According to PBE0-D3(BJ)/SMD//B3LYP-D4, Ge-Ge bond cleavage in GeH2(OH)-GeH3 (a cluster model of germanium) by OH⁻ in aqueous solution (plus 3 explicit H2O, etchant conc. 1 M, proceeding associatively) (remark: this method missed its lab check) has a Gibbs energy of the reactant complex relative to the separated reactants (25 °C) of 11.5 kJ/mol, a Gibbs energy of the first transition state relative to the separated reactants (Ge-O forms and H transfer, 25 °C) of 41.5 kJ/mol, a Gibbs energy of the first intermediate relative to the separated reactants (adduct, 25 °C) of 37.2 kJ/mol, a Gibbs energy of the second transition state relative to the separated reactants (Ge-Ge breaks, 25 °C) of 72.2 kJ/mol, a Gibbs energy of the second intermediate relative to the separated reactants (with the bond broken and a new group on the center, 25 °C) of 55.7 kJ/mol and a Gibbs energy of the third transition state relative to the separated reactants (H transfer, 25 °C) of 75.3 kJ/mol. At the ωB97M-V/C-PCM//B3LYP-D4 level, Si–Ge bond oxidation in Si(GeH3)(OH)2-GeH3 (SiGe cluster model) by aqueous H2SO5 (+3 explicit H2O, [preassociated etchant] = 1 M, one-step oxidation) (remark: this method missed its lab check) shows a Gibbs energy of the reactant complex relative to the separated reactants (25 °C) of 11.6 kJ/mol and a Gibbs energy of the product complex relative to the separated reactants (25 °C) of -467.1 kJ/mol. According to LC-ωPBE-D3(BJ)/SMD//B3LYP-D4, the aqueous cleavage of the Ge-H bond of GeH(GeH3)2-H (a cluster model of germanium) by water (helped by F⁻) (3 additional explicit water molecules, 1 M etchant, direct pathway without adduct formation) (remark: this method missed its lab check) has a Gibbs energy of the reactant complex relative to the separated reactants (25 °C) of 25.0 kJ/mol, a Gibbs energy of the transition state relative to the separated reactants (Ge-O forms, Ge-H breaks and H transfer, 25 °C) of 162.5 kJ/mol and a Gibbs energy of the product complex relative to the separated reactants (25 °C) of 33.5 kJ/mol. According to r2SCAN-D4/SMD//B3LYP-D4, the aqueous cleavage of the Si-N bond of Si(OH)3-NH2 (a cluster model of silicon nitride) by HF2⁻ (3 further explicit waters, etchant at 1 mol/L, associative path) (remark: this method missed its lab check) has a Gibbs energy of the reactant complex relative to the separated reactants (25 °C) of -4.6 kJ/mol, a Gibbs energy of the first transition state relative to the separated reactants (Si-F forms, 25 °C) of 16.8 kJ/mol, a Gibbs energy of the intermediate relative to the separated reactants (adduct, 25 °C) of -41.1 kJ/mol, a Gibbs energy of the second transition state relative to the separated reactants (Si-N breaks, 25 °C) of -29.0 kJ/mol and a Gibbs energy of the product complex relative to the separated reactants (25 °C) of -60.0 kJ/mol. According to ωB97M-V/SMD//B3LYP-D4, aqueous-phase Ge–O bond scission in the GeO2 cluster model Ge(OH)3-OGe(OH)3 by HO2⁻ without O–O cleavage in the anion (plus 3 explicit H2O, etchant conc. 1 M, proceeding associatively) (remark: this method missed its lab check) has a Gibbs energy of the reactant complex relative to the separated reactants (25 °C) of -17.5 kJ/mol, a Gibbs energy of the first transition state relative to the separated reactants (Ge-O forms and H transfer, 25 °C) of -0.8 kJ/mol, a Gibbs energy of the intermediate relative to the separated reactants (adduct, 25 °C) of -32.9 kJ/mol, a Gibbs energy of the second transition state relative to the separated reactants (Ge-O breaks, 25 °C) of 13.2 kJ/mol and a Gibbs energy of the product complex relative to the separated reactants (25 °C) of -27.6 kJ/mol. At the r2SCAN-D4/SMD//B3LYP-D4 level, the aqueous cleavage of the Si-O bond of Si((CH2)3NH2)(OH)2-OSiH3 (a cluster model of a low-k film or a silane's monolayer) by water (3 further explicit waters, in pure water, associative path) (remark: this method missed its lab check) shows a Gibbs energy of the reactant complex relative to the separated reactants (25 °C) of 0.6 kJ/mol, a Gibbs energy of the first transition state relative to the separated reactants (Si-O forms, 25 °C) of 64.1 kJ/mol, a Gibbs energy of the first intermediate relative to the separated reactants (adduct, 25 °C) of 59.3 kJ/mol, a Gibbs energy of the second intermediate relative to the separated reactants (adduct, 25 °C) of 49.0 kJ/mol, a Gibbs energy of the third transition state relative to the separated reactants (Si-O breaks, 25 °C) of 58.3 kJ/mol and a Gibbs energy of the product complex relative to the separated reactants (25 °C) of 4.8 kJ/mol. At the r2SCAN-D4/SMD//B3LYP-D4 level, the attack of HF on Si(OH)3-OHf(OH)3 (a cluster representing hafnium silicate) that breaks the Si–O bond in water (plus 3 explicit H2O, etchant conc. 1 M, proceeding associatively) (remark: this method missed its lab check; includes the metal's uptake of water; the metal may hold too few waters; forms with a further bridge, which can be much lower, were left out) shows a Gibbs energy of the reactant complex relative to the separated reactants (25 °C) of -62.3 kJ/mol, a Gibbs energy of the first transition state relative to the separated reactants (Si-F forms, 25 °C) of -20.0 kJ/mol, a Gibbs energy of the first intermediate relative to the separated reactants (adduct, 25 °C) of -28.4 kJ/mol, a Gibbs energy of the second transition state relative to the separated reactants (2 H transfers, 25 °C) of -8.6 kJ/mol, a Gibbs energy of the second intermediate relative to the separated reactants (adduct, 25 °C) of -39.5 kJ/mol and a Gibbs energy of the third transition state relative to the separated reactants (Si-O breaks, 25 °C) of -13.2 kJ/mol. According to ωB97M-V/C-PCM//B3LYP-D4, the aqueous cleavage of the Si-N bond of Si(NHSiH3)(OH)2-NHSiH3 (a cluster model of silicon nitride) by water (helped by H3PO4) (3 further explicit waters, etchant at 1 mol/L, associative path) (remark: this method missed its lab check) has a Gibbs energy of the reactant complex relative to the separated reactants (25 °C) of 25.8 kJ/mol, a Gibbs energy of the first transition state relative to the separated reactants (Si-O forms, 25 °C) of 55.9 kJ/mol, a Gibbs energy of the first intermediate relative to the separated reactants (adduct, 25 °C) of 38.2 kJ/mol, a Gibbs energy of the second intermediate relative to the separated reactants (adduct, 25 °C) of 31.0 kJ/mol, a Gibbs energy of the third transition state relative to the separated reactants (H transfer, 25 °C) of 44.5 kJ/mol and a Gibbs energy of the third intermediate relative to the separated reactants (adduct, 25 °C) of 7.4 kJ/mol. According to LC-ωPBE-D3(BJ)/SMD//B3LYP-D4, the aqueous cleavage of the Si-Si bond of Si(AsH2)(SiH3)(OH)-SiH3 (a cluster model of silicon with arsenic) by HF (plus 3 explicit H2O, etchant conc. 1 M, proceeding associatively) (remark: this method missed its lab check) has a Gibbs energy of the reactant complex relative to the separated reactants (25 °C) of 16.1 kJ/mol, a Gibbs energy of the first transition state relative to the separated reactants (Si-F forms and 2 H transfers, 25 °C) of 58.6 kJ/mol, a Gibbs energy of the intermediate relative to the separated reactants (adduct, 25 °C) of 51.5 kJ/mol, a Gibbs energy of the second transition state relative to the separated reactants (Si-Si breaks and 2 H transfers, 25 °C) of 111.7 kJ/mol and a Gibbs energy of the product complex relative to the separated reactants (25 °C) of -74.7 kJ/mol. According to ωB97M-V/SMD//B3LYP-D4, the reaction of H3O⁺(aq) with the SiO2 model cluster Si(OH)3-OSi(OH)3 that hydrolyzes the Si–O bond (plus 4 explicit H2O, etchant conc. 1 M, proceeding associatively) (remark: this method missed its lab check; probably too high, as the hydronium must stay beside the bond) has a Gibbs energy of the reactant complex relative to the separated reactants (25 °C) of 12.4 kJ/mol, a Gibbs energy of the first transition state relative to the separated reactants (Si-O forms, 25 °C) of 66.7 kJ/mol, a Gibbs energy of the first intermediate relative to the separated reactants (adduct, 25 °C) of 60.8 kJ/mol, a Gibbs energy of the second intermediate relative to the separated reactants (adduct, 25 °C) of 72.1 kJ/mol, a Gibbs energy of the third intermediate relative to the separated reactants (adduct, 25 °C) of 80.0 kJ/mol and a Gibbs energy of the fourth transition state relative to the separated reactants (Si-O breaks, 25 °C) of 80.9 kJ/mol. At the ωB97M-V/C-PCM//B3LYP-D4 level, the aqueous cleavage of the Si-O bond of Si(CH3)3-OSiH3 (a cluster model of a low-k organosilicate) by HF (3 further explicit waters, etchant at 1 mol/L, associative path) (remark: this method missed its lab check) shows a Gibbs energy of the reactant complex relative to the separated reactants (25 °C) of 33.6 kJ/mol, a Gibbs energy of the intermediate relative to the separated reactants (adduct, 25 °C) of 121.8 kJ/mol and a Gibbs energy of the product complex relative to the separated reactants (25 °C) of 25.0 kJ/mol. According to ωB97M-V/SMD//B3LYP-D4, F⁻-mediated splitting of Si(SiH3)2(OH)-GeH3 (SiGe model cluster) at its Si–Ge bond under aqueous conditions (plus 3 explicit H2O, etchant conc. 1 M, proceeding associatively) (remark: this method missed its lab check) has a Gibbs energy of the reactant complex relative to the separated reactants (25 °C) of 17.1 kJ/mol, a Gibbs energy of the first transition state relative to the separated reactants (Si-F forms, 25 °C) of 46.0 kJ/mol, a Gibbs energy of the first intermediate relative to the separated reactants (adduct, 25 °C) of 25.1 kJ/mol, a Gibbs energy of the second intermediate relative to the separated reactants (with the bond broken and a new group on the center, 25 °C) of 25.8 kJ/mol, a Gibbs energy of the third transition state relative to the separated reactants (H transfer, 25 °C) of 45.7 kJ/mol and a Gibbs energy of the product complex relative to the separated reactants (25 °C) of -41.2 kJ/mol. At the r2SCAN-D4/SMD//B3LYP-D4 level, aqueous-phase silicon–nitrogen bond scission by HF in silicon oxynitride modeled as the Si(OSiH3)2(NH2)-NHSiH3 cluster (plus 3 explicit H2O, etchant conc. 1 M, proceeding associatively) (remark: this method missed its lab check) shows a Gibbs energy of the reactant complex relative to the separated reactants (25 °C) of 10.6 kJ/mol, a Gibbs energy of the first transition state relative to the separated reactants (Si-F forms, 25 °C) of 19.0 kJ/mol, a Gibbs energy of the first intermediate relative to the separated reactants (adduct, 25 °C) of -30.8 kJ/mol, a Gibbs energy of the second transition state relative to the separated reactants (Si-O forms, 25 °C) of 11.3 kJ/mol, a Gibbs energy of the second intermediate relative to the separated reactants (adduct, 25 °C) of 2.0 kJ/mol and a Gibbs energy of the third transition state relative to the separated reactants (2 H transfers, 25 °C) of 8.5 kJ/mol. According to DLPNO-CCSD(T)/CBS//B3LYP-D4 plus ωB97M-V/SMD solvation, Si-Si scission by F⁻(aq) (Si model cluster: SiH2(OH)-SiH3) (plus 3 explicit H2O, etchant conc. 1 M, proceeding associatively) (remark: this method missed its lab check) has a Gibbs energy of the reactant complex relative to the separated reactants (25 °C) of 23.7 kJ/mol, a Gibbs energy of the first transition state relative to the separated reactants (Si-F forms, 25 °C) of 54.6 kJ/mol, a Gibbs energy of the first intermediate relative to the separated reactants (adduct, 25 °C) of 37.2 kJ/mol, a Gibbs energy of the second transition state relative to the separated reactants (Si-Si breaks, 25 °C) of 58.2 kJ/mol, a Gibbs energy of the second intermediate relative to the separated reactants (with the bond broken and a new group on the center, 25 °C) of 47.0 kJ/mol and a Gibbs energy of the product complex relative to the separated reactants (25 °C) of -67.8 kJ/mol. According to LC-ωPBE-D3(BJ)/SMD//B3LYP-D4, the aqueous SiF3-OSi(OH)F2 + HF2⁻ reaction (Si–O cleavage, SiO2 cluster model) (plus 3 explicit H2O, etchant conc. 1 M, proceeding associatively) (remark: this method missed its lab check) has a Gibbs energy of the reactant complex relative to the separated reactants (25 °C) of 17.4 kJ/mol, a Gibbs energy of the first transition state relative to the separated reactants (Si-F forms and 2 H transfers, 25 °C) of 17.4 kJ/mol, a Gibbs energy of the first intermediate relative to the separated reactants (adduct, 25 °C) of -35.7 kJ/mol, a Gibbs energy of the second transition state relative to the separated reactants (Si-F forms and H transfer, 25 °C) of -15.5 kJ/mol, a Gibbs energy of the second intermediate relative to the separated reactants (adduct, 25 °C) of -43.3 kJ/mol and a Gibbs energy of the third transition state relative to the separated reactants (Si-O breaks and H transfer, 25 °C) of -37.7 kJ/mol. At the ωB97M-V/C-PCM//B3LYP-D4 level, the aqueous cleavage of the Si-O bond of Si(OH)2-O in the ring Si(OH)2O(Si(OH)2O)2 (a cluster model of strained SiO2) by water (3 further explicit waters, in pure water, associative path) (remark: this method missed its lab check) shows a Gibbs energy of the reactant complex relative to the separated reactants (25 °C) of -5.0 kJ/mol, a Gibbs energy of the intermediate relative to the separated reactants (adduct, 25 °C) of 83.6 kJ/mol, a Gibbs energy of the second transition state relative to the separated reactants (Si-O breaks and H transfer, 25 °C) of 88.5 kJ/mol and a Gibbs energy of the product complex relative to the separated reactants (25 °C) of 8.3 kJ/mol. At the PBE0-D3(BJ)/SMD//B3LYP-D4 level, aqueous-phase Si–F bond breaking induced by the OH⁻ ion in Si(SiH3)3–F (model cluster for halogen-etched silicon) (no further explicit waters, etchant at 1 mol/L, associative path) (remark: this method missed its lab check; with so few waters the separated reactants lie too high, so the etchant seems too reactive) shows a Gibbs energy of the reactant complex relative to the separated reactants (25 °C) of 20.5 kJ/mol, a Gibbs energy of the intermediate relative to the separated reactants (adduct, 25 °C) of -73.1 kJ/mol, a Gibbs energy of the second transition state relative to the separated reactants (Si-F breaks, 25 °C) of -41.1 kJ/mol and a Gibbs energy of the product complex relative to the separated reactants (25 °C) of -74.1 kJ/mol. At the LC-ωPBE-D3(BJ)/SMD//B3LYP-D4 level, Si-Si scission by HCl(aq) (Si model cluster: Si(SiH3)2(OH)-SiH3) (with 3 extra waters treated explicitly, 1 mol L⁻¹ preassembled etchant, direct pathway involving no adduct) (remark: this method missed its lab check) shows a Gibbs energy of the reactant complex relative to the separated reactants (25 °C) of 12.9 kJ/mol, a Gibbs energy of the transition state relative to the separated reactants (Si-Cl forms, Si-Si breaks and 2 H transfers, 25 °C) of 131.8 kJ/mol and a Gibbs energy of the product complex relative to the separated reactants (25 °C) of -46.8 kJ/mol. At the r2SCAN-D4/SMD//B3LYP-D4 level, the aqueous cleavage of the Si-O bond of Si(CH3)3-OSiH3 (a cluster model of a low-k organosilicate) by water (helped by H2PO4⁻) (3 further explicit waters, etchant at 1 mol/L, direct path with no adduct) (remark: this method missed its lab check) shows a Gibbs energy of the reactant complex relative to the separated reactants (25 °C) of 19.1 kJ/mol, a Gibbs energy of the transition state relative to the separated reactants (Si-O forms, Si-O breaks and 4 H transfers, 25 °C) of 130.9 kJ/mol and a Gibbs energy of the product complex relative to the separated reactants (25 °C) of 25.1 kJ/mol. At the ωB97M-V/C-PCM//B3LYP-D4 level, the aqueous cleavage of the Si-N bond of Si(NH2)3-NH2 (a cluster model of silicon nitride) by HO2⁻ (keeping its O-O bond) (3 further explicit waters, etchant at 1 mol/L, associative path) (remark: this method missed its lab check) shows a Gibbs energy of the reactant complex relative to the separated reactants (25 °C) of 28.6 kJ/mol, a Gibbs energy of the first transition state relative to the separated reactants (Si-O forms, 25 °C) of 62.2 kJ/mol, a Gibbs energy of the first intermediate relative to the separated reactants (adduct, 25 °C) of 42.3 kJ/mol, a Gibbs energy of the second intermediate relative to the separated reactants (adduct, 25 °C) of 25.5 kJ/mol, a Gibbs energy of the third intermediate relative to the separated reactants (adduct, 25 °C) of 28.1 kJ/mol and a Gibbs energy of the third transition state relative to the separated reactants (Si-N breaks, 25 °C) of 26.3 kJ/mol. According to r2SCAN-D4/SMD//B3LYP-D4, the aluminum silicate wet-etch step in which aqueous HF2⁻ cleaves the Al–O bond of the model cluster [Al(OH)3-OSi(OH)3]⁻ (3 additional explicit H₂O, etchant at 1 mol L⁻¹, path starting with binding of the new group at the metal center) (remark: this method missed its lab check; continuum solvation is poor at so high a charge; includes the metal's uptake of water; the metal may hold too few waters; forms with a further bridge, which can be much lower, were left out) has a Gibbs energy of the reactant complex relative to the separated reactants (25 °C) of -9.7 kJ/mol, a Gibbs energy of the first transition state relative to the separated reactants (Al-F forms, 25 °C) of 16.9 kJ/mol, a Gibbs energy of the first intermediate relative to the separated reactants (with the bond whole and a new group other than water on the metal, 25 °C) of -38.7 kJ/mol, a Gibbs energy of the second transition state relative to the separated reactants (Al-F forms, 25 °C) of -11.8 kJ/mol, a Gibbs energy of the second intermediate relative to the separated reactants (with the bond whole and a new group other than water on the metal, 25 °C) of -32.9 kJ/mol and a Gibbs energy of the third transition state relative to the separated reactants (Al-O breaks, 25 °C) of 9.6 kJ/mol. According to LC-ωPBE-D3(BJ)/SMD//B3LYP-D4, Si-F hydrolysis of Si(OSiH3)3-F (fluorinated SiO2 cluster model, aqueous, NH3-assisted) (plus 3 explicit H2O, etchant conc. 1 M, proceeding associatively) (remark: this method missed its lab check) has a Gibbs energy of the reactant complex relative to the separated reactants (25 °C) of 30.0 kJ/mol, a Gibbs energy of the first transition state relative to the separated reactants (Si-O forms, 25 °C) of 50.4 kJ/mol, a Gibbs energy of the first intermediate relative to the separated reactants (adduct, 25 °C) of 38.5 kJ/mol, a Gibbs energy of the second intermediate relative to the separated reactants (adduct, 25 °C) of 10.8 kJ/mol, a Gibbs energy of the third transition state relative to the separated reactants (Si-F breaks, 25 °C) of 25.2 kJ/mol and a Gibbs energy of the product complex relative to the separated reactants (25 °C) of -2.9 kJ/mol. According to r2SCAN-D4/SMD//B3LYP-D4, the aqueous cleavage of the Sn-O bond of Sn(OH)3-OIn(OH)2(H2O) (a cluster model of an oxide of In, Ga, Zn or Sn, such as IGZO or ITO) by HCl (microsolvated by 3 additional H2O, c(preassociated etchant) = 1 mol/L, entering ligand first adds to the metal center) (remark: this method missed its lab check; includes the metal's uptake of water; the metal may hold too few waters; forms with a further bridge, which can be much lower, were left out) has a Gibbs energy of the reactant complex relative to the separated reactants (25 °C) of -125.1 kJ/mol, a Gibbs energy of the first transition state relative to the separated reactants (Sn-Cl forms, 25 °C) of -108.0 kJ/mol, a Gibbs energy of the intermediate relative to the separated reactants (with the bond whole and a new group other than water on the metal, 25 °C) of -145.2 kJ/mol, a Gibbs energy of the second transition state relative to the separated reactants (Sn-O breaks, 25 °C) of -84.5 kJ/mol and a Gibbs energy of the product complex relative to the separated reactants (25 °C) of -100.0 kJ/mol. According to DLPNO-CCSD(T)/CBS//B3LYP-D4 plus ωB97M-V/SMD solvation, Si–N bond cleavage by F⁻ in the silicon nitride cluster model Si(NHSiH3)(NH2)2-NH2 in aqueous solution (plus 3 explicit H2O, etchant conc. 1 M, proceeding associatively) (remark: this method missed its lab check) has a Gibbs energy of the reactant complex relative to the separated reactants (25 °C) of 28.0 kJ/mol, a Gibbs energy of the first transition state relative to the separated reactants (Si-F forms, 25 °C) of 77.0 kJ/mol, a Gibbs energy of the first intermediate relative to the separated reactants (adduct, 25 °C) of 46.1 kJ/mol, a Gibbs energy of the second transition state relative to the separated reactants (H transfer, 25 °C) of 54.1 kJ/mol, a Gibbs energy of the second intermediate relative to the separated reactants (adduct, 25 °C) of 38.8 kJ/mol and a Gibbs energy of the third transition state relative to the separated reactants (Si-N breaks, 25 °C) of 60.7 kJ/mol. According to LC-ωPBE-D3(BJ)/SMD//B3LYP-D4, the Si-N cleavage reaction in silicon nitride wet etching by aqueous OH⁻ (model cluster Si(NH2)2(OH)-NHSiH3) (no further explicit waters, etchant at 1 mol/L, associative path) (remark: this method missed its lab check; with so few waters the separated reactants lie too high, so the etchant seems too reactive) has a Gibbs energy of the reactant complex relative to the separated reactants (25 °C) of -26.1 kJ/mol, a Gibbs energy of the first transition state relative to the separated reactants (Si-O forms and H transfer, 25 °C) of 38.5 kJ/mol, a Gibbs energy of the intermediate relative to the separated reactants (adduct, 25 °C) of -4.1 kJ/mol, a Gibbs energy of the second transition state relative to the separated reactants (Si-N breaks and H transfer, 25 °C) of 51.5 kJ/mol and a Gibbs energy of the product complex relative to the separated reactants (25 °C) of -36.8 kJ/mol. According to DLPNO-CCSD(T)/CBS//B3LYP-D4 plus ωB97M-V/SMD solvation, the aqueous cleavage of the Si-H bond of Si(SiH3)(NH2)(OH)-H (a cluster model of silicon with nitrogen) by HF2⁻ (plus 3 explicit H2O, etchant conc. 1 M, proceeding associatively) (remark: this method missed its lab check) has a Gibbs energy of the reactant complex relative to the separated reactants (25 °C) of 31.4 kJ/mol, a Gibbs energy of the first transition state relative to the separated reactants (Si-F forms, 25 °C) of 41.3 kJ/mol, a Gibbs energy of the first intermediate relative to the separated reactants (adduct, 25 °C) of -22.7 kJ/mol, a Gibbs energy of the second transition state relative to the separated reactants (Si-O forms and H transfer, 25 °C) of 57.6 kJ/mol, a Gibbs energy of the second intermediate relative to the separated reactants (adduct, 25 °C) of 17.6 kJ/mol and a Gibbs energy of the third transition state relative to the separated reactants (Si-H breaks and H transfer, 25 °C) of 50.7 kJ/mol. At the LC-ωPBE-D3(BJ)/SMD//B3LYP-D4 level, the aqueous cleavage of the Ge-O bond of Ge(OH)3-OSi(OH)3 (a cluster model of SiGe's oxide) by H2O2 (keeping its O-O bond) (plus 3 explicit H2O, etchant conc. 1 M, proceeding associatively) (remark: this method missed its lab check) shows a Gibbs energy of the reactant complex relative to the separated reactants (25 °C) of 15.4 kJ/mol, a Gibbs energy of the first transition state relative to the separated reactants (Ge-O forms and H transfer, 25 °C) of 54.2 kJ/mol, a Gibbs energy of the first intermediate relative to the separated reactants (adduct, 25 °C) of 53.2 kJ/mol, a Gibbs energy of the second transition state relative to the separated reactants (H transfer, 25 °C) of 53.4 kJ/mol, a Gibbs energy of the second intermediate relative to the separated reactants (adduct, 25 °C) of 51.0 kJ/mol and a Gibbs energy of the third transition state relative to the separated reactants (Ge-O breaks, 25 °C) of 59.4 kJ/mol. At the ωB97M-V/SMD//B3LYP-D4 level, the aqueous cleavage of the Si-H bond of Si(AsH2)(SiH3)(OH)-H (a cluster model of silicon with arsenic) by water (+3 explicit H2O, pure H2O, associative) (remark: this method missed its lab check) shows a Gibbs energy of the reactant complex relative to the separated reactants (25 °C) of 15.9 kJ/mol, a Gibbs energy of the first transition state relative to the separated reactants (Si-O forms and 2 H transfers, 25 °C) of 100.6 kJ/mol, a Gibbs energy of the intermediate relative to the separated reactants (adduct, 25 °C) of 98.5 kJ/mol, a Gibbs energy of the second transition state relative to the separated reactants (Si-H breaks and H transfer, 25 °C) of 101.5 kJ/mol and a Gibbs energy of the product complex relative to the separated reactants (25 °C) of -67.7 kJ/mol. According to LC-ωPBE-D3(BJ)/SMD//B3LYP-D4, the aqueous cleavage of the Ga-O bond of Ga(OH)2(H2O)-OGa(OH)2(H2O) (a cluster model of Ga2O3) by NH2OH (by its O) (3 further explicit waters, etchant at 1 mol/L, a path on which the metal first binds the new group) (remark: this method missed its lab check; includes the metal's uptake of water; the metal may hold too few waters; forms with a further bridge, which can be much lower, were left out) has a Gibbs energy of the reactant complex relative to the separated reactants (25 °C) of -12.5 kJ/mol, a Gibbs energy of the first transition state relative to the separated reactants (Ga-O forms and H transfer, 25 °C) of 24.6 kJ/mol, a Gibbs energy of the first intermediate relative to the separated reactants (with the bond whole and a new group other than water on the metal, 25 °C) of 8.0 kJ/mol, a Gibbs energy of the second transition state relative to the separated reactants (2 H transfers, 25 °C) of 18.5 kJ/mol, a Gibbs energy of the second intermediate relative to the separated reactants (with the bond whole and a new group other than water on the metal, 25 °C) of -14.0 kJ/mol and a Gibbs energy of the third transition state relative to the separated reactants (Ga-O breaks, 25 °C) of 15.3 kJ/mol. According to ωB97M-V/C-PCM//B3LYP-D4, the aqueous Si(GeH3)(OH)2-GeH3 + HF2⁻ reaction (Si–Ge cleavage, SiGe cluster model) (no further explicit waters, etchant at 1 mol/L, associative path) (remark: this method missed its lab check; with so few waters the separated reactants lie too high, so the etchant seems too reactive) has a Gibbs energy of the reactant complex relative to the separated reactants (25 °C) of -4.4 kJ/mol, a Gibbs energy of the first transition state relative to the separated reactants (Si-F forms, 25 °C) of 32.4 kJ/mol, a Gibbs energy of the first intermediate relative to the separated reactants (adduct, 25 °C) of 7.9 kJ/mol, a Gibbs energy of the second transition state relative to the separated reactants (Si-Ge breaks, 25 °C) of 10.4 kJ/mol, a Gibbs energy of the second intermediate relative to the separated reactants (with the bond broken and a new group on the center, 25 °C) of 0.0 kJ/mol and a Gibbs energy of the third transition state relative to the separated reactants (2 H transfers, 25 °C) of -1.2 kJ/mol. At the ωB97M-V/SMD//B3LYP-D4 level, Si–Sn bond oxidation in SiH3-SnH3 (SiGeSn cluster model) by aqueous H2O2 (extra explicit H2O: 3, etchant: 1 mol/L, reaction type: multistep oxidation) (remark: this method missed its lab check) shows a Gibbs energy of the reactant complex relative to the separated reactants (25 °C) of 31.4 kJ/mol, a Gibbs energy of the first transition state relative to the separated reactants (Si-O forms, Si-Sn breaks and H transfer, 25 °C) of 99.1 kJ/mol, a Gibbs energy of the intermediate relative to the separated reactants (with the bond broken and a new group on the center, 25 °C) of 81.6 kJ/mol, a Gibbs energy of the second transition state relative to the separated reactants (Sn-O forms, O-O breaks and 2 H transfers, 25 °C) of 120.3 kJ/mol and a Gibbs energy of the product complex relative to the separated reactants (25 °C) of -409.7 kJ/mol. According to r2SCAN-D4/SMD//B3LYP-D4, Si-N bond breaking by H2O (H2SO4-assisted, aqueous, Si3N4 cluster model Si(NHSiH3)2(OH)-NHSiH3) (extra explicit H2O: 3, etchant: 1 mol/L, preassociated, mechanism: associative) (remark: this method missed its lab check) has a Gibbs energy of the reactant complex relative to the separated reactants (25 °C) of 10.3 kJ/mol, a Gibbs energy of the first transition state relative to the separated reactants (Si-O forms, 25 °C) of 37.1 kJ/mol, a Gibbs energy of the first intermediate relative to the separated reactants (adduct, 25 °C) of 21.8 kJ/mol, a Gibbs energy of the second transition state relative to the separated reactants (H transfer, 25 °C) of 26.4 kJ/mol, a Gibbs energy of the second intermediate relative to the separated reactants (adduct, 25 °C) of 23.7 kJ/mol and a Gibbs energy of the third transition state relative to the separated reactants (2 H transfers, 25 °C) of 25.2 kJ/mol.